DFT results

1. amorphous InGaZnO4 (cooled at 270 K/ps), O atom (bonded to 1 In, 1 Ga and 1 Zn at 1.92 to 2.07 Å), defect-free, quenched sample 7: LAK on r2SCAN geometries (remark: such values missed their lab check; a learned potential made the glass; the sign means little, as η is near 1) quadrupole coupling C_Q of ¹⁷O -5.34 MHz
2. α-quartz silicon dioxide in P3221, trigonal, Na_Si: DFT-HSE06 distance from the Na atom to its nearest neighbour, O (charge -3) 2.10 Å, displacement of the Na atom from the lattice site (charge -3) 0.30 Å
3. reaction N2H4* → 2 NH2* on Ru(0001) precovered with 1.3 PhEt per nm², 1.59 nm² cell, PhEt: ethylbenzene: optB88-vdW//rev-vdW-DF2 (remark: the same calculation in rev-vdW-DF2 missed its lab check on clean surfaces' barriers; any barrier to entering the layer is left out) energy of the transition state relative to the gas-phase reactant -1.05 eV
4. slab model of the orthorhombic Pca21 ZrO2 (101) surface (free-standing, 8 cation layers), polar c axis, coverage of 5 H2O per 37 Å² on each face: r2SCAN on r2SCAN+rVV10 geometries (remark: not checked against measurements) energy of the crystal that it was cut from relative to the bulk monoclinic (P21/c) phase 50.0 meV per cation
5. hydroxylated m-HfO2(001) at a bridging OH coverage of 7.6 nm⁻², adsorbed product of the step O-H* + Sn(NMe2)4 → O-Sn(NMe2)3* + HNMe2, areal coverage of 0.95 per square nanometer: r2SCAN on r2SCAN+rVV10 geometries (remark: the product may have lower forms) shift of the vacuum level by the adsorbate (relative to the adsorbate-free surface) -0.21 eV
6. pristine Mo(110), C atom (bonded to 3 H and N; one of 3 alike) of intact adsorbed NMe3, areal coverage of 0.89 per square nanometer: RPBE ΔSCF on r2SCAN+rVV10 geometries (remark: its lab check passed, but had no case like this) core-level C 1s binding energy (from the Fermi level, calibrated to one measured line) 285.77 eV
7. Te-doped 3C-SiC (F-43m) with 6.25% of the C sites substituted (3.0×10²¹ cm⁻³), periodically repeated neutral dopants, lattice constants fixed at the undoped r2SCAN values: DFT-r2SCAN (remark: not checked against measurements) change from spin-orbit coupling in the Fermi level's depth in the band (undoped host with as many electrons in rigid bands) 0.000 eV
8. gaseous Ti(NH2)2⁺, cation of: diamidotitanium: ωB97M-V//ωB97X-D3(BJ) ground-state spin multiplicity 2
9. Al cluster with 6 atoms on H-covered Si(111), at one H per top Si atom: r2SCAN+rVV10 (remark: this method missed its lab check; reactions weren't searched for, so a lower one may exist) energy of a form that breaks surface bonds, relative to the lowest intact form -2.53 eV
10. fluorine–sodium neutral-atom pair in isolation, energy: CM frame, scattering: classical, potential: repulsive part, state: lowest found: scalar-relativistic r2SCAN (remark: not checked against measurements) momentum-transfer cross section (at 100 eV) 1.89 Å², momentum-transfer cross section (at 300 eV) 0.932 Å², momentum-transfer cross section (at 1000 eV) 0.407 Å², momentum-transfer cross section (at 3000 eV) 0.156 Å²
11. amorphous In-Ga-Zn oxide (In:Ga:Zn = 3:1:1), O atom (bonded to 2 In and 1 Ga; 3.21 Å from the defect) at an O vacancy (charge 0; the missing O was bonded to 2 In, 1 Ga and 1 Zn; nearest metals In at 1.4 Å, Ga at 1.7 Å, Zn at 2.5 Å, In at 2.5 Å and In at 3.7 Å): DFT-r2SCAN (remark: such values missed their lab check; a learned potential made the glass) quadrupole coupling C_Q of ¹⁷O 4.44 MHz, field-gradient asymmetry η 0.87
12. gaseous TeF, name: tellurium monofluoride: binary-encounter-Bethe (BEB) theory on Hartree-Fock orbitals with an ωB97M-V threshold (remark: not checked against measurements) peak total electron-impact ionization cross section 5.54 Å², electron energy at the peak of the ionization cross section 67 eV